G0W0@ωB97X-D3(BJ)//ωB97X-D3(BJ) gives gaseous CoCp(CO)(SMe2) (name: carbonyl(cyclopentadienyl)(dimethyl sulfide)cobalt) (remark: not checked against measurements; a ground state's spin is unsure) a binding energy of occupied level 19, counted from the highest, with levels of like energy grouped of 17.3 eV, a binding energy of occupied level 20, counted from the highest, with levels of like energy grouped of 17.7 eV, a binding energy of occupied level 21, counted from the highest, with levels of like energy grouped of 17.9 eV, a binding energy of occupied level 22, counted from the highest, with levels of like energy grouped of 20.2 eV, a binding energy of occupied level 23, counted from the highest, with levels of like energy grouped of 22.2 eV and a binding energy of occupied level 24, counted from the highest, with levels of like energy grouped of 23.2 eV.
G0W0@ωB97X-D3(BJ)//ωB97X-D3(BJ) gives gaseous Si(NEt2)2 (name: bis(diethylamido)silicon) a binding energy of occupied level 19, counted from the highest, with levels of like energy grouped of 19.2 eV.
G0W0@ωB97X-D3(BJ)//ωB97X-D3(BJ) gives gaseous TiCl4(thf) (name: tetrachloro(tetrahydrofuran)titanium) (remark: not checked against measurements) a binding energy of occupied level 19, counted from the highest, with levels of like energy grouped of 20.7 eV, a binding energy of occupied level 20, counted from the highest, with levels of like energy grouped of 20.7 eV, a binding energy of occupied level 21, counted from the highest, with levels of like energy grouped of 24.4 eV, a binding energy of occupied level 22, counted from the highest, with levels of like energy grouped of 24.6 eV, a binding energy of occupied level 23, counted from the highest, with levels of like energy grouped of 24.9 eV and a binding energy of occupied level 24, counted from the highest, with levels of like energy grouped of 25.9 eV.
G0W0@ωB97X-D3(BJ)//ωB97X-D3(BJ) predicts that gaseous SiMe2(OiPr) (name: isopropoxodimethylsilicon) (remark: not checked against measurements) has a binding energy of occupied level 19, counted from the highest, with levels of like energy grouped of 22.7 eV, a binding energy of occupied level 20, counted from the highest, with levels of like energy grouped of 24.7 eV and a binding energy of occupied level 21, counted from the highest, with levels of like energy grouped of 30.7 eV.
G0W0@ωB97X-D3(BJ)//ωB97X-D3(BJ) predicts that gaseous NbF5(NMe3) (name: pentafluoro(trimethylamine)niobium) (remark: not checked against measurements) has a binding energy of occupied level 19, counted from the highest, with levels of like energy grouped of 30.0 eV, a binding energy of occupied level 20, counted from the highest, with levels of like energy grouped of 35.1 eV and a binding energy of occupied level 21, counted from the highest, with levels of like energy grouped of 36.1 eV.
G0W0@ωB97X-D3(BJ)//ωB97X-D3(BJ) gives gaseous Zr(MeCp)2Me(OMe) (name: methoxo(methyl)bis(methylcyclopentadienyl)zirconium) (remark: not checked against measurements) a binding energy of occupied level 19, counted from the highest, with levels of like energy grouped of 18.0 eV, a binding energy of occupied level 20, counted from the highest, with levels of like energy grouped of 20.4 eV, a binding energy of occupied level 21, counted from the highest, with levels of like energy grouped of 21.3 eV, a binding energy of occupied level 22, counted from the highest, with levels of like energy grouped of 21.3 eV, a binding energy of occupied level 23, counted from the highest, with levels of like energy grouped of 22.3 eV and a binding energy of occupied level 24, counted from the highest, with levels of like energy grouped of 23.7 eV.
G0W0@ωB97X-D3(BJ)//ωB97X-D3(BJ) gives gaseous SiPh(OMe)2 (name: dimethoxo(phenyl)silicon) (remark: not checked against measurements) a binding energy of occupied level 19, counted from the highest, with levels of like energy grouped of 15.9 eV, a binding energy of occupied level 20, counted from the highest, with levels of like energy grouped of 16.4 eV, a binding energy of occupied level 21, counted from the highest, with levels of like energy grouped of 17.0 eV, a binding energy of occupied level 22, counted from the highest, with levels of like energy grouped of 17.8 eV, a binding energy of occupied level 23, counted from the highest, with levels of like energy grouped of 19.4 eV and a binding energy of occupied level 24, counted from the highest, with levels of like energy grouped of 22.6 eV.
G0W0@ωB97X-D3(BJ)//ωB97X-D3(BJ) gives gaseous Ir(iPr-amd)(CO) (name: carbonyl(N,N'-diisopropylacetamidinato)iridium) (remark: not checked against measurements) a binding energy of occupied level 19, counted from the highest, with levels of like energy grouped of 16.5 eV, a binding energy of occupied level 20, counted from the highest, with levels of like energy grouped of 17.0 eV, a binding energy of occupied level 21, counted from the highest, with levels of like energy grouped of 17.6 eV, a binding energy of occupied level 22, counted from the highest, with levels of like energy grouped of 18.2 eV, a binding energy of occupied level 23, counted from the highest, with levels of like energy grouped of 19.0 eV and a binding energy of occupied level 24, counted from the highest, with levels of like energy grouped of 20.4 eV.
G0W0@ωB97X-D3(BJ)//ωB97X-D3(BJ) gives gaseous TiCp(OMe)2 (name: (cyclopentadienyl)dimethoxotitanium) (remark: not checked against measurements) a binding energy of occupied level 19, counted from the highest, with levels of like energy grouped of 27.1 eV and a binding energy of occupied level 20, counted from the highest, with levels of like energy grouped of 29.7 eV.